Relaxed structures from a DFT study of a regular Si atom (as a self-trapping site) near the interface of amorphous SiO2 on amorphous InGaZnO4 (model 2)

They can include metastable forms and reference structures, such as a clean host or a free molecule. Learned potentials proposed many of the starting structures, and made any amorphous part.

A periodic cell (Ga20In20O150Si35Zn20, charge +1, net moment 1 μB), relaxed in r2SCAN:
245
Lattice="11 0 0 0 11 0 0 0 26.7144" pbc="T T T"
In 10.971 9.001 0.002
O 6.97 1.47 0.146
In 8.44 5.805 0.13
O 3.46 9.038 0.086
Zn 8.991 1.133 0.227
Zn 10.715 3.471 0.598
O 7.195 3.99 0.577
O 6.761 6.961 0.726
O 6.747 9.503 0.901
Zn 5.859 0.199 0.955
O 9.726 10.506 0.962
Ga 2.502 10.503 1.051
Zn 2.645 7.545 1.203
O 9.686 7.745 1.2
Zn 2.329 2.533 1.724
O 3.971 6.255 1.681
O 4.192 0.022 1.756
O 9.516 2.383 1.778
O 1.413 9.151 1.781
O 1.006 4.054 1.991
O 1.598 0.827 2.117
O 9.1 5.308 2.118
In 8.468 9.214 2.221
Zn 10.709 6.564 2.322
Zn 10.548 0.706 2.423
In 7.893 3.436 2.59
In 5.742 6.668 2.566
O 1.485 6.824 2.926
O 3.509 3.315 2.965
In 2.852 5.248 3.176
O 6.598 1.998 3.352
O 7.482 7.645 3.448
Ga 4.552 10.258 3.43
O 8.936 10.794 3.521
O 6.763 5.079 3.647
Ga 1.63 8.586 3.615
O 3.529 8.752 3.7
In 0.062 3.612 3.784
Ga 8.505 5.986 3.846
O 6.351 10.187 3.754
Zn 4.816 2.395 4.006
Zn 1.917 0.821 4.23
O 0.165 1.636 4.228
Ga 7.364 0.66 4.405
O 9.153 4.074 4.418
O 4.444 6.261 4.419
O 10.076 6.752 4.426
O 3.856 0.624 4.463
O 0.92 10.008 4.601
Zn 10.089 0.102 5.128
O 1.546 4.646 5.07
Zn 6.883 8.688 5.104
Ga 5.743 5.154 5.328
Ga 3.721 7.715 5.453
O 1.798 7.779 5.541
O 8.626 1.347 5.631
O 4.584 3.647 5.583
O 5.025 9.017 5.965
Ga 2.777 3.613 6.101
In 0.262 6.339 6.111
O 6.658 6.751 6.138
O 8.293 9.579 6.114
O 6.166 0.976 6.234
O 2.371 1.798 6.254
In 9.027 3.251 6.41
O 7.045 4.247 6.429
Ga 1.095 9.485 6.448
In 4.296 0.082 6.488
O 10.985 10.976 6.912
O 9.558 5.333 7.149
O 3.979 6.694 7.061
Zn 7.854 0.392 7.267
Zn 6.146 2.696 7.261
Ga 7.734 5.816 7.343
O 2.69 9.894 7.262
Ga 0.892 1.497 7.378
O 10.891 3.038 7.397
O 10.883 8.325 7.449
Zn 5.57 7.78 7.492
Ga 9.068 8.848 7.571
O 2.833 4.093 7.869
O 8.037 2.28 8.13
O 1.093 6.111 8.203
Ga 2.986 5.908 8.36
O 8.21 7.434 8.391
O 4.437 0.627 8.585
Zn 10.967 4.537 8.641
Zn 3.367 2.487 8.841
O 8.404 10.145 8.788
O 1.68 1.443 9.047
O 5.451 3.063 9.032
O 7.178 5.29 9.098
O 5.432 8.762 9.069
Ga 0.677 7.824 9.234
In 3.542 9.733 9.165
O 2.593 7.779 9.619
Ga 8.599 2.715 9.807
Ga 8.722 6.193 9.841
Ga 5.654 4.654 9.939
O 4.096 5.68 9.876
O 0.535 9.581 10.038
Zn 9.892 10.611 9.986
O 9.977 1.541 10.101
O 9.491 4.402 10.169
In 7.107 8.987 10.237
O 10.34 7.09 10.258
In 5.294 1.333 10.427
Ga 0.704 2.047 10.45
O 3.692 2.632 10.83
O 1.075 3.848 10.831
O 7.404 2.138 11.149
Ga 3.652 7.113 11.147
O 3.514 10.623 11.067
O 7.901 7.164 11.213
O 6.146 10.619 11.343
O 8.793 9.801 11.536
Ga 2.799 3.983 11.599
O 5.945 4.744 11.782
O 5.288 7.822 11.841
In 1.582 10.149 11.758
Zn 10.623 4.667 11.943
O 0.838 1.106 12.002
O 2.933 5.749 12.267
In 9.683 7.971 12.253
O 2.721 8.361 12.397
In 7.721 0.404 12.473
Zn 6.929 3.373 12.701
In 4.514 9.641 12.657
In 6.694 6.436 12.783
O 10.786 6.312 12.881
Zn 1.469 7.076 13.221
O 0.245 9.148 13.314
O 2.746 3.418 13.37
O 6.274 1.783 13.549
O 10.394 3.314 13.56
O 8.094 4.593 13.698
In 1.184 2.02 13.787
O 8.165 7.629 13.865
O 2.203 10.812 13.863
O 5.5 10.438 14.237
O 8.613 0.347 14.297
In 3.475 5.103 14.271
O 5.281 6.272 14.42
Si 1.034 9.937 14.523
Si 9.282 3.919 14.599
Si 5.627 0.941 14.784
O 2.177 6.505 15.124
O 0.019 0.012 15.229
O 4.22 1.579 15.28
Si 8.127 7.951 15.448
Si 9.455 10.714 15.449
O 8.565 2.778 15.564
O 3.993 8.299 15.617
O 1.677 2.537 15.659
O 10.009 4.842 15.738
Si 5.263 7.306 15.707
O 1.426 8.931 15.706
O 6.57 8.213 15.822
O 9.1 9.201 15.793
O 6.613 1.026 16.11
Si 3.183 2.449 16.139
Si 2.503 7.801 16.062
O 3.912 4.009 16.173
O 8.56 6.807 16.473
Si 7.938 1.761 16.615
O 9.174 0.573 16.96
Si 9.485 5.632 17.046
O 5.016 6.314 16.961
Si 4.688 4.808 17.414
O 3.072 1.941 17.657
O 2.481 7.63 17.655
O 6.051 4.067 17.759
O 10.666 6.218 17.982
O 0.588 0.782 18.132
O 7.789 2.296 18.113
O 8.574 4.764 18.058
Si 10.082 0.328 18.528
Si 7.415 3.797 18.588
Si 1.821 1.765 18.667
O 3.701 4.813 18.66
O 9.67 9.778 18.822
O 1.21 3.183 19.137
Si 2.473 7.94 19.239
Si 10.792 6.504 19.583
O 2.634 9.495 19.613
O 9.609 1.19 19.807
O 1.084 7.418 19.839
O 2.652 1.11 19.894
O 3.648 7.106 19.954
Si 3.742 5.505 20.133
O 9.582 7.452 20.113
O 7.248 3.894 20.172
Si 9.222 9.015 20.249
O 10.929 5.095 20.384
Si 1.141 4.011 20.544
Si 2.4 10.709 20.649
O 7.684 9.074 20.779
O 2.482 4.853 20.88
O 5.126 5.246 20.859
O 0.841 0.08 20.953
Si 9.414 0.624 21.351
Si 6.388 4.444 21.438
O 9.909 10.018 21.369
O 7.801 0.534 21.584
O 1.03 2.913 21.711
O 3.312 10.658 21.934
Si 7.296 10.05 22.06
O 5.822 3.176 22.256
O 7.232 5.455 22.331
O 5.72 9.877 22.285
O 10.022 1.538 22.517
Si 0.405 2.221 23.026
Si 4.482 10.601 23.024
O 8.699 7.45 23.293
O 9.56 5.051 23.386
O 5.004 1.038 23.54
Si 8.199 5.924 23.542
O 8.04 9.865 23.492
Si 5.322 2.61 23.665
O 1.247 1.161 23.945
O 0.292 3.39 24.12
O 3.93 3.307 24.177
O 0.933 5.901 24.265
Si 8.878 8.718 24.289
O 3.86 9.814 24.272
Si 10.718 4.841 24.465
O 10.358 9.087 24.747
O 6.469 2.924 24.777
O 3.186 7.282 24.789
O 7.563 5.737 24.984
Si 3.961 8.607 25.332
Si 2.026 6.309 25.386
O 5.543 8.294 25.442
Si 1.134 1.237 25.584
Si 3.43 3.47 25.706
O 8.11 8.394 25.701
O 2.736 4.908 25.924
O 10.206 4.848 26.025
O 10.732 1.801 26.165
O 2.325 2.316 26.181
O 1.483 10.784 26.205
Si 6.35 2.94 26.401
Si 6.727 8.295 26.51
O 1.272 7.097 26.581
O 4.722 3.127 26.672

A periodic cell (Ga20In20O150Si35Zn20, charge +2, net moment 2 μB), relaxed in r2SCAN:
245
Lattice="11 0 0 0 11 0 0 0 26.7144" pbc="T T T"
In 10.997 9 0.027
In 8.41 5.755 0.103
O 3.465 9.047 0.097
Zn 8.977 1.167 0.231
O 6.958 1.458 0.159
Zn 10.712 3.476 0.596
O 7.183 3.969 0.584
O 6.773 6.945 0.738
Zn 5.842 0.17 0.922
O 6.745 9.485 0.913
O 9.716 10.547 1.03
Ga 2.512 10.506 1.064
Zn 2.655 7.546 1.202
O 9.707 7.793 1.24
Zn 2.316 2.54 1.692
O 3.969 6.243 1.675
O 4.197 0.025 1.778
O 9.521 2.384 1.792
O 1.42 9.163 1.796
O 0.998 4.057 1.99
O 1.597 0.834 2.143
O 9.097 5.318 2.103
In 8.441 9.185 2.244
Zn 10.712 6.558 2.317
Zn 10.562 0.707 2.459
In 7.896 3.434 2.596
In 5.74 6.647 2.562
O 1.49 6.829 2.919
O 3.471 3.301 2.973
In 2.843 5.246 3.169
O 6.593 2.022 3.393
Ga 4.582 10.252 3.442
O 7.475 7.639 3.456
O 9.029 10.789 3.508
O 6.771 5.074 3.644
Ga 1.637 8.582 3.623
O 3.542 8.755 3.708
In 0.071 3.598 3.786
Ga 8.511 5.98 3.841
O 6.4 10.204 3.765
Zn 4.79 2.402 3.994
O 0.136 1.601 4.204
Zn 1.925 0.829 4.284
O 9.159 4.057 4.411
O 4.448 6.249 4.411
O 10.082 6.738 4.422
O 3.884 0.609 4.488
Ga 7.28 0.709 4.503
O 0.908 10.002 4.615
O 1.542 4.647 5.06
Zn 6.911 8.667 5.122
Zn 10.05 10.989 5.18
Ga 5.747 5.147 5.324
Ga 3.737 7.707 5.448
O 1.811 7.774 5.535
O 8.653 1.31 5.639
O 4.588 3.636 5.587
O 5.058 9.009 5.957
O 8.404 9.562 6.039
Ga 2.775 3.619 6.093
In 0.264 6.331 6.116
O 6.663 6.746 6.129
O 6.206 0.964 6.244
O 2.323 1.81 6.193
In 9.043 3.26 6.409
O 7.054 4.239 6.413
In 4.333 0.046 6.504
Ga 1.118 9.466 6.455
O 10.996 10.977 6.903
O 3.989 6.687 7.05
O 9.562 5.331 7.138
Zn 7.887 0.424 7.333
Zn 6.144 2.718 7.273
Ga 7.744 5.814 7.335
O 2.707 9.888 7.259
Ga 0.891 1.508 7.376
O 10.897 3.048 7.394
O 10.901 8.323 7.445
Zn 5.575 7.758 7.504
Ga 9.085 8.838 7.564
O 2.839 4.09 7.86
O 8.041 2.299 8.123
O 1.1 6.105 8.197
Ga 2.992 5.911 8.358
O 8.208 7.435 8.369
O 4.447 0.633 8.572
Zn 10.992 4.528 8.676
Zn 3.378 2.498 8.845
O 8.408 10.138 8.76
O 1.696 1.442 9.029
O 5.455 3.062 9.038
O 5.439 8.788 9.045
O 7.181 5.29 9.082
Ga 0.686 7.822 9.239
In 3.54 9.737 9.178
O 2.601 7.775 9.607
Ga 8.606 2.714 9.816
Ga 8.722 6.191 9.835
Ga 5.664 4.659 9.941
O 4.114 5.691 9.861
O 9.991 1.533 10.048
O 0.543 9.587 10.024
Zn 9.885 10.599 9.998
O 9.489 4.399 10.166
O 10.333 7.097 10.24
In 7.082 8.973 10.263
In 5.285 1.333 10.445
Ga 0.712 2.037 10.438
O 3.686 2.636 10.824
O 1.069 3.849 10.795
O 7.411 2.127 11.146
Ga 3.662 7.109 11.147
O 3.513 10.633 11.068
O 7.9 7.155 11.207
O 6.136 10.619 11.342
O 8.778 9.795 11.521
Ga 2.783 3.982 11.598
O 5.958 4.742 11.775
O 5.3 7.835 11.824
In 1.577 10.149 11.757
O 0.83 1.108 11.995
Zn 10.62 4.65 11.952
O 2.942 5.744 12.258
In 9.68 7.965 12.255
O 2.723 8.356 12.383
In 7.7 0.391 12.491
Zn 6.939 3.371 12.703
In 4.497 9.638 12.675
In 6.699 6.43 12.79
O 10.794 6.31 12.859
Zn 1.475 7.067 13.221
O 0.238 9.149 13.297
O 2.717 3.417 13.361
O 6.262 1.79 13.541
O 10.389 3.313 13.555
O 8.098 4.599 13.691
In 1.168 2.011 13.795
O 8.167 7.633 13.858
O 2.202 10.798 13.85
O 5.519 10.443 14.225
O 8.621 0.356 14.293
In 3.47 5.087 14.276
O 5.272 6.27 14.405
Si 1.026 9.93 14.514
Si 9.281 3.923 14.601
Si 5.626 0.946 14.784
O 2.175 6.498 15.113
O 0.02 0.013 15.219
O 4.212 1.57 15.277
Si 8.124 7.954 15.446
Si 9.454 10.721 15.452
O 8.563 2.784 15.562
O 3.984 8.3 15.593
O 1.675 2.53 15.66
O 10.012 4.85 15.731
Si 5.254 7.305 15.694
O 1.412 8.917 15.69
O 6.562 8.209 15.807
O 9.094 9.207 15.787
O 6.615 1.034 16.104
Si 3.179 2.438 16.145
Si 2.498 7.798 16.053
O 3.909 3.999 16.172
O 8.558 6.809 16.466
Si 7.938 1.767 16.618
O 4.993 6.315 16.945
O 9.175 0.579 16.959
Si 9.488 5.637 17.043
Si 4.687 4.808 17.41
O 2.478 7.635 17.644
O 3.071 1.932 17.662
O 6.062 4.082 17.739
O 10.667 6.227 17.978
O 0.586 0.784 18.14
O 7.786 2.3 18.115
O 8.584 4.763 18.053
Si 10.081 0.332 18.538
Si 7.417 3.806 18.582
Si 1.822 1.763 18.677
O 3.712 4.806 18.664
O 9.666 9.783 18.829
O 1.214 3.184 19.143
Si 2.47 7.945 19.229
Si 10.792 6.507 19.581
O 2.626 9.501 19.604
O 9.603 1.192 19.816
O 1.084 7.421 19.834
O 2.651 1.111 19.908
O 3.647 7.112 19.939
Si 3.743 5.514 20.131
O 9.582 7.453 20.117
O 7.24 3.91 20.164
Si 9.222 9.016 20.254
O 10.93 5.098 20.383
Si 1.144 4.017 20.545
Si 2.39 10.704 20.65
O 7.685 9.071 20.79
O 2.484 4.862 20.88
O 5.124 5.268 20.867
O 0.834 0.082 20.958
Si 9.416 0.625 21.359
Si 6.394 4.474 21.432
O 9.908 10.018 21.38
O 7.805 0.533 21.607
O 1.034 2.924 21.721
O 3.29 10.63 21.946
Si 7.292 10.048 22.065
O 5.838 3.214 22.271
O 7.251 5.498 22.305
O 5.714 9.881 22.285
O 10.026 1.54 22.528
Si 0.411 2.222 23.028
Si 4.476 10.606 23.018
O 8.773 7.441 23.33
O 9.55 5.017 23.39
O 4.989 1.054 23.51
Si 8.212 5.927 23.53
O 8.018 9.843 23.507
Si 5.317 2.62 23.657
O 1.246 1.157 23.955
O 0.311 3.386 24.137
O 3.924 3.313 24.182
O 0.915 5.913 24.275
Si 8.882 8.727 24.31
O 3.881 9.835 24.294
Si 10.716 4.832 24.463
O 6.456 2.91 24.788
O 3.171 7.298 24.797
O 10.34 9.162 24.799
O 7.541 5.735 24.961
Si 3.962 8.615 25.337
Si 2.017 6.317 25.387
O 5.539 8.278 25.459
Si 1.123 1.237 25.587
Si 3.419 3.476 25.706
O 8.117 8.376 25.719
O 2.725 4.915 25.928
O 10.197 4.843 26.026
O 10.718 1.796 26.175
O 2.31 2.323 26.197
O 1.472 10.791 26.234
Si 6.329 2.925 26.405
Si 6.729 8.275 26.516
O 1.267 7.104 26.592
O 4.705 3.123 26.683

A periodic cell (Ga20In20O150Si35Zn20, charge +1, net moment 1 μB), relaxed in r2SCAN:
245
Lattice="11 0 0 0 11 0 0 0 26.7144" pbc="T T T"
In 8.36 5.737 0.051
In 10.985 9.043 0.089
Zn 9.002 1.18 0.228
O 6.964 1.435 0.156
O 3.517 9.065 0.158
O 7.228 3.927 0.532
Zn 10.72 3.526 0.603
O 6.701 6.883 0.739
Zn 5.867 0.133 0.928
O 6.79 9.46 0.91
O 9.707 10.575 1.042
Ga 2.542 10.528 1.115
Zn 2.653 7.57 1.233
O 9.741 7.861 1.349
Zn 2.353 2.563 1.696
O 3.945 6.242 1.68
O 4.228 0.056 1.801
O 9.535 2.419 1.787
O 1.432 9.193 1.824
O 1.012 4.081 2.006
O 9.064 5.337 2.073
O 1.63 0.863 2.183
Zn 10.698 6.552 2.34
In 8.457 9.232 2.294
Zn 10.579 0.762 2.441
In 7.887 3.438 2.579
In 5.71 6.65 2.579
O 1.478 6.842 2.931
O 3.498 3.318 2.985
In 2.822 5.249 3.173
O 6.606 2.02 3.404
O 7.455 7.64 3.457
Ga 4.572 10.259 3.46
O 6.747 5.067 3.631
Ga 1.603 8.593 3.637
O 8.964 10.858 3.559
O 3.513 8.773 3.716
O 6.384 10.186 3.748
In 0.058 3.617 3.786
Ga 8.485 5.985 3.819
Zn 4.805 2.402 4.007
Zn 1.925 0.865 4.284
O 0.143 1.64 4.253
O 9.139 4.053 4.393
O 4.428 6.255 4.404
O 10.061 6.723 4.418
O 3.875 0.619 4.502
Ga 7.32 0.677 4.468
O 0.86 10.019 4.622
O 1.532 4.654 5.067
Zn 6.886 8.659 5.124
Zn 10.089 0.056 5.15
Ga 5.726 5.141 5.314
Ga 3.709 7.717 5.439
O 1.777 7.79 5.532
O 4.571 3.638 5.603
O 8.663 1.298 5.677
O 5.035 9.011 5.953
Ga 2.759 3.633 6.114
In 0.233 6.328 6.119
O 6.631 6.726 6.116
O 8.343 9.554 6.063
O 6.214 0.955 6.216
O 2.33 1.818 6.23
In 9.042 3.266 6.407
O 7.047 4.218 6.379
In 4.327 0.048 6.508
Ga 1.084 9.467 6.464
O 10.974 10.986 6.904
O 3.957 6.678 7.012
O 9.54 5.313 7.108
Zn 6.131 2.706 7.239
O 2.681 9.897 7.248
Zn 7.863 0.385 7.33
Ga 7.728 5.793 7.309
Ga 0.884 1.503 7.393
O 10.875 3.029 7.424
O 10.862 8.325 7.436
Zn 5.552 7.732 7.49
Ga 9.037 8.825 7.572
O 2.796 4.113 7.88
O 8.012 2.28 8.109
O 1.056 6.092 8.168
O 8.18 7.396 8.342
Ga 2.958 5.959 8.351
O 4.425 0.625 8.559
Zn 0.03 4.493 8.712
Zn 3.344 2.505 8.84
O 8.36 10.117 8.77
O 5.389 3.065 8.977
O 7.18 5.229 9.045
O 5.405 8.755 9.028
O 1.674 1.434 9.055
Ga 0.648 7.814 9.221
In 3.522 9.716 9.165
O 2.561 7.746 9.527
Ga 8.587 2.691 9.804
O 4.159 5.757 9.789
Ga 8.7 6.161 9.803
Ga 5.644 4.648 9.908
O 0.487 9.577 10.013
Zn 9.804 10.56 10.035
O 9.957 1.498 10.108
O 9.474 4.372 10.143
O 10.31 7.062 10.214
In 6.998 8.921 10.313
In 5.264 1.332 10.425
Ga 0.684 1.984 10.486
O 3.683 2.65 10.81
O 1.029 3.815 10.776
O 3.479 10.604 11.041
O 7.337 2.135 11.079
Ga 3.692 7.08 11.117
O 7.867 7.103 11.166
O 6.074 10.614 11.298
O 8.702 9.724 11.514
Ga 2.721 3.922 11.628
O 5.901 4.73 11.731
In 1.554 10.114 11.722
O 5.302 7.868 11.839
Zn 10.564 4.66 11.908
O 0.899 1.104 12.068
O 2.976 5.683 12.216
In 9.647 7.936 12.24
O 2.703 8.268 12.256
In 7.593 0.373 12.459
Zn 6.928 3.383 12.656
O 10.781 6.296 12.822
In 6.681 6.4 12.767
In 4.379 9.642 12.752
Zn 1.464 7.043 13.161
O 0.297 9.06 13.272
O 2.583 3.404 13.389
O 6.161 1.843 13.464
O 8.084 4.734 13.501
O 10.341 3.467 13.591
O 8.992 0.734 13.819
O 8.16 7.571 13.815
O 2.432 10.491 13.773
In 0.943 2.091 13.872
O 5.622 10.48 14.158
In 3.453 5.057 14.252
O 5.266 6.207 14.387
Si 1.129 9.851 14.462
Si 9.173 4.102 14.56
Si 5.606 0.994 14.744
O 0.163 0.069 14.974
O 2.164 6.495 15.057
Si 9.519 10.991 15.122
O 4.144 1.517 15.222
Si 8.162 8.108 15.343
O 8.949 9.505 15.3
O 8.292 3.031 15.404
O 4.02 8.23 15.583
O 1.635 2.476 15.709
O 9.843 5.024 15.735
Si 5.29 7.226 15.687
O 1.428 8.907 15.728
O 6.594 8.136 15.777
O 6.597 1.156 16.029
Si 2.516 7.76 16.033
Si 3.156 2.4 16.13
O 3.873 3.971 16.139
O 9.187 0.796 16.473
Si 7.983 1.867 16.478
O 8.875 7.25 16.491
O 5.08 6.212 16.933
Si 9.386 5.84 17.068
Si 4.64 4.737 17.416
O 2.545 7.514 17.612
O 3.154 1.939 17.663
O 5.904 3.88 17.852
O 8.206 5.08 17.874
O 7.976 2.434 17.987
O 10.537 6.156 18.159
O 0.737 0.774 18.411
Si 7.39 3.839 18.504
O 3.619 4.829 18.636
Si 2.01 1.762 18.788
Si 2.564 7.915 19.183
O 1.391 3.178 19.259
O 9.855 9.77 19.269
O 2.978 9.452 19.447
Si 10.846 0.046 19.57
Si 10.843 6.541 19.713
O 1.115 7.529 19.758
O 2.885 1.074 19.969
O 3.635 7.039 19.998
O 7.366 3.874 20.114
Si 3.788 5.448 20.135
O 9.918 1.13 20.364
O 9.68 7.418 20.445
O 0.123 5.143 20.507
Si 2.551 10.595 20.524
Si 9.284 8.982 20.617
O 0.953 10.502 20.635
Si 1.256 3.986 20.655
O 5.253 5.24 20.706
O 2.654 4.731 21.025
O 7.692 9.042 20.985
Si 6.492 4.459 21.352
Si 9.391 0.585 21.806
O 0.986 2.865 21.791
O 7.769 0.534 21.92
O 9.816 9.971 21.852
O 3.185 10.464 21.977
O 7.349 5.494 22.22
Si 7.235 10.008 22.237
O 5.872 3.267 22.25
O 5.644 9.877 22.332
O 10.038 1.514 22.956
Si 4.39 10.615 23.017
Si 0.46 2.265 23.185
O 4.85 1.12 23.365
O 9.608 4.97 23.396
O 8.841 7.396 23.387
Si 8.256 5.876 23.498
Si 5.294 2.643 23.602
O 7.826 9.715 23.732
O 1.38 1.216 24.039
O 3.942 3.381 24.182
O 0.475 3.482 24.239
O 0.92 6.02 24.288
Si 8.865 8.661 24.397
O 3.887 9.936 24.389
Si 10.768 4.894 24.492
O 6.441 2.81 24.751
O 3.195 7.368 24.819
O 7.522 5.621 24.889
O 10.286 9.204 24.878
Si 2.035 6.388 25.4
Si 3.991 8.673 25.378
O 5.571 8.321 25.463
Si 1.193 1.273 25.66
Si 3.449 3.537 25.71
O 8.162 8.149 25.804
O 2.736 4.971 25.92
O 10.214 4.912 26.043
O 10.771 1.832 26.205
O 2.365 2.374 26.26
O 1.514 10.82 26.29
Si 6.345 2.894 26.368
Si 6.733 8.231 26.548
O 1.281 7.159 26.609
O 4.742 3.181 26.672

A periodic cell (Ga20In20O150Si35Zn20), relaxed in r2SCAN:
245
Lattice="11 0 0 0 11 0 0 0 26.7144" pbc="T T T"
O 3.487 9.062 0.019
O 6.967 1.476 0.139
In 8.461 5.771 0.1
Zn 9.004 1.163 0.208
Zn 10.754 3.479 0.602
O 7.22 3.98 0.586
O 6.815 6.925 0.762
Zn 5.857 0.151 0.854
O 6.756 9.468 0.859
Ga 2.532 10.503 1.038
O 9.726 10.536 0.959
Zn 2.663 7.569 1.151
O 9.719 7.793 1.216
O 4.221 0.018 1.736
Zn 2.368 2.535 1.709
O 3.978 6.288 1.677
O 9.541 2.4 1.79
O 1.455 9.153 1.771
O 1.04 4.064 2
O 1.628 0.83 2.128
O 9.127 5.327 2.114
In 8.474 9.232 2.208
Zn 10.724 6.592 2.31
Zn 10.571 0.718 2.407
In 7.914 3.45 2.592
In 5.753 6.677 2.569
O 1.493 6.833 2.929
O 3.527 3.327 2.971
In 2.855 5.258 3.153
O 6.624 2.028 3.383
Ga 4.576 10.274 3.416
O 7.491 7.662 3.452
O 8.953 10.804 3.523
O 6.78 5.094 3.647
Ga 1.656 8.596 3.599
O 3.553 8.767 3.705
O 6.372 10.199 3.748
In 0.073 3.617 3.775
Ga 8.522 6.007 3.835
Zn 4.835 2.409 4.009
Zn 1.935 0.825 4.213
O 0.184 1.645 4.231
Ga 7.388 0.669 4.399
O 9.171 4.087 4.42
O 4.453 6.265 4.417
O 10.081 6.772 4.437
O 3.876 0.635 4.455
O 0.939 10.012 4.594
Zn 10.111 0.116 5.12
O 1.553 4.654 5.072
Zn 6.894 8.7 5.101
Ga 5.758 5.161 5.323
Ga 3.735 7.724 5.449
O 1.812 7.786 5.543
O 8.642 1.349 5.639
O 4.598 3.656 5.593
O 5.04 9.026 5.965
Ga 2.788 3.624 6.098
In 0.274 6.343 6.107
O 6.665 6.755 6.139
O 8.298 9.586 6.119
O 6.176 0.983 6.242
O 2.392 1.807 6.259
In 9.04 3.258 6.408
O 7.059 4.251 6.426
Ga 1.108 9.488 6.439
In 4.304 0.094 6.485
O 0.004 10.984 6.906
O 3.987 6.709 7.064
O 9.568 5.337 7.154
Zn 7.86 0.398 7.27
Zn 6.151 2.706 7.261
Ga 7.744 5.819 7.341
O 2.701 9.904 7.259
Ga 0.907 1.504 7.375
O 10.901 3.042 7.403
O 10.891 8.336 7.45
Zn 5.584 7.788 7.489
Ga 9.075 8.854 7.573
O 2.836 4.108 7.867
O 8.042 2.291 8.13
O 1.097 6.123 8.206
Ga 2.989 5.923 8.36
O 8.215 7.437 8.388
O 4.437 0.64 8.585
Zn 10.975 4.545 8.645
Zn 3.367 2.508 8.849
O 8.41 10.149 8.791
O 5.442 3.075 9.027
O 1.683 1.458 9.051
O 7.174 5.296 9.095
O 5.443 8.78 9.058
Ga 0.678 7.836 9.235
In 3.551 9.741 9.162
O 2.594 7.797 9.624
Ga 8.596 2.728 9.808
Ga 8.721 6.197 9.841
Ga 5.647 4.666 9.935
O 4.09 5.695 9.88
O 0.539 9.595 10.041
Zn 9.893 10.618 9.992
O 9.972 1.552 10.11
O 9.491 4.411 10.169
In 7.105 8.986 10.246
O 10.336 7.104 10.254
In 5.282 1.34 10.432
Ga 0.702 2.061 10.452
O 3.695 2.66 10.843
O 1.075 3.862 10.827
O 7.39 2.148 11.139
O 3.522 10.642 11.06
Ga 3.645 7.125 11.159
O 7.895 7.161 11.212
O 6.148 10.625 11.341
O 8.797 9.801 11.536
Ga 2.793 4.006 11.619
O 5.93 4.756 11.775
O 5.293 7.842 11.822
In 1.592 10.162 11.756
O 0.841 1.116 12
Zn 10.626 4.67 11.955
O 2.927 5.773 12.284
In 9.679 7.967 12.255
O 2.735 8.38 12.401
In 7.722 0.42 12.459
Zn 6.882 3.371 12.7
In 4.516 9.658 12.659
In 6.67 6.443 12.789
O 10.802 6.322 12.878
Zn 1.456 7.138 13.277
O 0.276 9.121 13.324
O 2.696 3.459 13.387
O 6.258 1.771 13.538
O 10.35 3.291 13.53
O 8.053 4.577 13.693
In 1.157 2.027 13.797
O 8.155 7.622 13.845
O 2.215 10.82 13.845
O 8.583 0.338 14.28
In 3.411 5.146 14.317
O 5.465 10.444 14.259
O 5.226 6.329 14.412
Si 1.045 9.959 14.521
Si 9.239 3.885 14.582
Si 5.614 0.95 14.795
O 0.004 0.053 15.152
O 2.157 6.577 15.196
O 4.217 1.623 15.269
Si 8.137 7.955 15.431
Si 9.449 10.726 15.426
O 8.54 2.748 15.557
O 1.661 2.537 15.661
O 9.977 4.816 15.695
Si 5.262 7.324 15.734
O 3.994 8.32 15.735
O 1.434 9.002 15.738
O 9.133 9.195 15.733
O 6.581 8.223 15.807
O 6.602 1.024 16.116
Si 3.165 2.459 16.152
O 3.862 4.04 16.185
Si 2.485 7.867 16.167
O 8.587 6.816 16.443
Si 7.941 1.733 16.637
O 9.174 0.547 16.932
Si 9.456 5.595 17.01
O 5.087 6.29 16.963
Si 4.674 4.808 17.428
O 3.077 1.934 17.655
O 5.984 3.966 17.75
O 2.408 7.767 17.761
O 10.672 6.088 17.938
O 8.479 4.762 17.986
O 0.638 0.665 18.061
O 7.809 2.275 18.134
Si 10.137 0.218 18.525
Si 7.369 3.771 18.576
Si 1.829 1.68 18.67
O 3.688 4.906 18.662
O 9.654 9.678 18.749
O 1.194 3.1 19.131
Si 2.304 7.988 19.377
Si 10.692 6.373 19.549
O 9.809 1.049 19.834
O 2.633 1.013 19.873
O 0.968 7.269 19.872
O 2.244 9.497 19.883
O 3.539 7.174 20.033
O 9.42 7.293 19.952
O 7.177 3.938 20.147
Si 3.679 5.569 20.153
Si 9.162 8.883 20.176
O 10.832 4.966 20.348
Si 1.105 3.951 20.523
O 7.617 9.025 20.674
O 2.416 4.86 20.833
Si 2.135 10.82 20.846
O 5.066 5.302 20.89
O 9.971 9.661 21.328
O 0.698 0.247 21.367
Si 9.912 0.373 21.412
Si 6.342 4.486 21.43
O 8.187 0.405 21.578
O 1.055 2.936 21.753
Si 7.375 10.077 21.945
O 3.221 10.738 22.014
O 5.761 10.166 22.077
O 5.786 3.217 22.258
O 7.231 5.467 22.319
O 10.07 1.471 22.661
Si 4.509 10.677 22.948
Si 0.467 2.169 23.047
O 8.856 7.331 23.336
O 9.536 4.893 23.399
O 7.886 9.666 23.448
Si 8.228 5.85 23.537
O 4.947 1.097 23.6
Si 5.302 2.655 23.673
O 1.375 1.177 23.997
O 0.394 3.362 24.161
O 3.929 3.387 24.2
O 4.062 9.759 24.195
O 0.892 5.909 24.253
Si 8.868 8.668 24.251
Si 10.733 4.78 24.452
O 3.15 7.301 24.74
O 10.304 9.182 24.733
O 6.461 2.953 24.781
O 7.558 5.681 24.972
Si 4.003 8.584 25.277
Si 1.995 6.336 25.354
O 5.543 8.133 25.473
Si 1.176 1.264 25.606
Si 3.432 3.523 25.727
O 8.133 8.302 25.689
O 2.709 4.95 25.942
O 10.228 4.83 26.025
O 10.767 1.81 26.196
O 2.356 2.347 26.243
O 1.494 10.8 26.227
Si 6.351 2.956 26.399
Si 6.751 8.226 26.499
O 1.259 7.14 26.555
O 4.732 3.184 26.691
In 10.963 9.039 26.68
